Computed values

Compound  Symmetry  Method  Result
CaAc2RhO6  P21/c, no. 14  r2SCAN shifted to the HSE06 gap  long-wavelength limit of the optical refractive index n_∞ 2.39; optical dielectric constant 5.69; 589 nm refractive index 1.21; Δn (long-wavelength limit) 0.171; birefringence Δn at 589 nm 0.259; photon energy hν at the 1 per micron onset of direct absorption 1.70 eV
TbNi4P2  P42/mnm, no. 136  r2SCAN  PDOS(E_F) of terbium 5d orbitals per eV per atom of Tb 0.52; PDOS(E_F) of nickel 3d orbitals per eV per atom of Ni 0.88; PDOS(E_F) of phosphorus 3p orbitals per eV per atom of P 0.39
C12H20Cl8N2Ni3O2  P-1, no. 2  r2SCAN+rVV10  N-site V_zz 1.67 ×10²¹ V/m²; EFG asymmetry parameter η at the N site 0.18; N NQCC (absolute value) 0.826 MHz; highest nuclear quadrupole resonance frequency of nitrogen 0.656 MHz; O-site V_zz -14.8 ×10²¹ V/m²; EFG asymmetry parameter η at the O site 0.69
Ag2ZrSn  P4/mmm, no. 123  r2SCAN  per-atom electron population of the occupied Ag(4d) states 9.8; normalized first moment of the occupied Ag 4d projected density of states about E_F -4.80 eV; per-atom electron population of the occupied Zr(4d) states 3.2; normalized first moment of the occupied Zr 4d projected density of states about E_F -1.86 eV; per-atom electron population of the occupied Sn(5s) states 1.4; normalized first moment of the occupied Sn 5s projected density of states about E_F -7.57 eV